crystal; symmetry; system; theory; remark; result
β-Si3N4; P63/m; C on Si's site next to Mg on Si's site, charge 0; r²SCAN; such values missed their lab check; "initial-state N 1s binding-energy shift from the perfect crystal (one atom 2.6 Å from the defect's centre) 1.95 eV; initial-state N 1s binding-energy shift from the perfect crystal (one atom 2.8 Å from the defect's centre) 1.17 eV; initial-state N 1s binding-energy shift from the perfect crystal (one atom 3.3 Å from the defect's centre) -1.68 eV; initial-state N 1s binding-energy shift from the perfect crystal (one atom 3.5 Å from the defect's centre) -0.24 eV; initial-state N 1s binding-energy shift from the perfect crystal (one atom 3.6 Å from the defect's centre) 0.27 eV; initial-state Si 2p binding-energy shift from the perfect crystal (one atom 3.7 Å from the defect's centre) 0.19 eV"
wurtzite GaN; P63mc; F on N's site next to F on N's site, charge +2; r²SCAN; such values missed their lab check; initial-state N 1s binding-energy shift from the perfect crystal (one atom 4.9 Å from the defect's centre) 0.74 eV